## freestanding HfO2 membrane with (001) faces and 6 cation layers, derived from the polar oIII polymorph (Pca2_1), polar direction [001], HF taken up on top and bottom (2 each per 26 Å² cell), faces identified by the polarization of the freshly cut slab
r²SCAN+rVV10 results
remark: not checked against measurements; the film left that phase as it relaxed, and what it became depends on the search; sensitive to the arrangement of H; the k-mesh can miss a band edge
IE (positive polar face): 6.77 eV
ionization potential (IP) of the negative polar face: 6.42 eV
EA (positive polar face): 2.04 eV
E_vac − E_CBM at the negative polar face: 1.70 eV
computed energy gap (counting any surface states): 4.73 eV

## Cl interstitial in amorphous In-Ga-Zn-O (In:Ga:Zn = 1:4:1), site average, EF at the conduction-band edge, referenced to ½Cl2
HSE06 (relaxed in HSE06) results
remark: a learned potential made the glass; not checked against measurements
defect formation energy E^f[X^q] for q = -1: -0.84 eV

## bare (110) face of tungsten, reaction HfCl4 → HfCl3* + Cl* at a full inhibitor layer of diethyl disulfide (bound by Et2S2 → 2 C2H5S*; 2.7 per nm²), less one molecule per cell,, in-plane cell area 1.48 nm², pressure of the gas 10 Pa
transition-state theory on r²SCAN+rVV10 results
remark: not checked against measurements; from a constrained structure, not a true saddle; the inhibitors move aside, over an unknown barrier; the rate leaves out the wait in a deeper state, so may be far too fast; the top may be a constrained point on the way into the layer; with estimated vibrations
log10 of net reaction events per site per second at 150 °C, disregarding competing reactions: 4.1
log10 of net reaction events per site per second at 250 °C, disregarding competing reactions: 4.0
log10 of net reaction events per site per second at 350 °C, disregarding competing reactions: 3.6

## gaseous GaMe2(OSiH3), name: dimethyl(siloxo)gallium
ωB97M-V without VV10//ωB97X-D3(BJ) results
dipole moment μ: 2.38 D

## hexagonal germanium dioxide, Ru_Ge
HSE06 results
remark: a charge may not be stable; the carriers may be the host's own
q_max (stable charge states): 3 e

## 2L PtSe2 with antiparallel AbC-AcB stacking order, -4% in-plane biaxial strain, sites labeled bottom to top, uppercase for anions and lowercase for cations
optB86b-vdW results
remark: not checked against measurements
electrostatic potential offset between vacuum plateaus (top minus bottom): 72.3 mV
rigid-layer shear (C) mode frequency: 16.3 cm⁻¹
LB mode frequency (rigid-layer approximation): 24.0 cm⁻¹
average electrostatic potential at the top-layer atoms relative to the bottom-layer atoms: 60.8 mV

## one added water molecule (whole or as two hydroxyls) in amorphous In-Zn oxide (In:Zn = 2:1), at a site beside a void where it rests at charge 0 as two hydroxyls, with O bonded to In at 2.20 Å, In at 2.31 Å, In at 2.40 Å, and O bonded to Zn at 2.02 Å, In at 2.26 Å
DD-PBE0 results
remark: a learned potential made the glass; not checked against measurements, and a related check on crystals missed; one site in one model
E(2 OH) − E(intact molecule): -0.32 eV

## Al(110) + 1.1 I/nm² (adsorbed on the bare surface), removal of one surface atom as AlI(g), simulation cell with a 0.90 nm² cross-section parallel to the surface
RPBE//r²SCAN+rVV10 results
remark: not checked against measurements; an upper bound
energy cost of removal at the easiest site found, with any ligands abstracted from the surface: 1.78 eV

## rutile tin dioxide [P4_2/mnm], Zn_Sn, charge -2, atom: O with 2 Sn at 1.99 to 2.01 Å and 1 Zn at 2.11 Å, 2.1 Å from the defect
r²SCAN ΔSCF results
remark: such values missed their lab check
ΔEB(O 1s) relative to the perfect crystal: -1.52 eV
O 1s initial-state CLS vs. defect-free bulk: -1.53 eV
ΔEB(O 1s) due to final-state effects (vs. the pristine host): 0.01 eV

## the reaction SiHCH2CHCH2* → CH2CHCH2* + SiH* on Ni/Si-terminated NiSi(111)
harmonic transition-state theory on rev-vdW-DF2 results
remark: this method missed its lab check on barriers
log₁₀(k_−1/s⁻¹), reverse step, per site with θ = 1 for each reacting adsorbate, T = 300 °C: -0.9

## Ru(0001) (clean surface), ordered monolayer of the carboxylic acid C12H24O2 (R-COOH → RCOO* + ½ H2, R = undecyl), Γ = 3.97 molecules nm⁻², 1/cell
rev-vdW-DF2 results
remark: this kind of calculation missed its lab check; such changes were mostly too negative
work function difference (coated minus uncoated): -1.51 eV

## gas-phase dissociation c-C5F8 → C5F7 (SMILES F[C]1C(F)=C(F)C(F)(F)C1(F)F) + F, parent molecule: octafluorocyclopentene
B2GP-PLYP-D3(BJ)//ωB97X-D3(BJ) results
remark: not checked against measurements
bond cleavage energy at 0 K: 4.48 eV